Calculated properties

A sheet of MoSTe (on the lattice of HfSTe) was studied in LDA, where its maximum atom-resolved spin moment equals 0.000 Bohr magnetons.